r²SCAN gives Cr₂WV [Pmma, no. 51] a net moment of 0.00 μB per atom. r²SCAN predicts that Be4AlO4N [P1] has a density of 3.07 g/cm³, an energy above competing phases of 127 meV/atom and a cohesive energy of 6.08 eV/atom. r2SCAN+U+rVV10 gives Mo2O2BrCl5 [Pc] a shear modulus of 13 GPa and a Young's modulus of 30 GPa. r2SCAN+rVV10 predicts that a (311) slab of CoVNa₂H₆ [Fm-3m, no. 225] has a surface energy of 0.97 J/m². r2SCAN, calibrated gives FeMn₃Nb₁₂ [Fm-3, no. 202] (element: Fe) an isomer shift of ⁵⁷Fe of -0.17 mm/s. r2SCAN+rVV10 gives FeBSe₃ [R-3, no. 148] a density of 5.53 g/cm³, an energy above competing phases of 65 meV/atom and a cohesive energy of 4.10 eV/atom. HSE predicts that Sr₁₀Ba₅Na₂Si₃₂ [P1, no. 1] has a computed least direct gap of 1.30 eV and a computed band gap with spin-orbit coupling of 1.19 eV. r2SCAN+rVV10 gives Nb₂Ag₂S₅ [P2₁/m, no. 11] a volume of 18.9 Å³ per atom. GGA-PBEsol gives Ni₈Hf₃Sc₅ [Pm-3m, no. 221] a bulk modulus of 135 GPa. r2SCAN+rVV10 gives AlMn₃MoAs₄ [Cm, no. 8] a largest atomic moment of 3.51 μB, a magnetisation of 0.00 T, a size of the spin polarisation at Fermi level of 0.00 % and a lead of parallel spins over the best other order of -65 meV per magnetic atom. HSE06 fit to orders gives RuCrBaH₆ [Cc, no. 9] (transition: Néel) a mean-field Néel temperature by the fit to orders in HSE06 of 110 K, a Curie-Weiss temperature by the fit to orders in HSE06 of -122 K, a magnon bandwidth by the fit to orders in HSE06 of 15 meV and a magnon speed by the fit to orders in HSE06 of 9.1 km/s. r²SCAN predicts that tantalum nitride [P3m1, no. 156] has a bulk modulus of 360 GPa. Experimentally, TaN (phase not stated) has a bulk modulus of 288 GPa.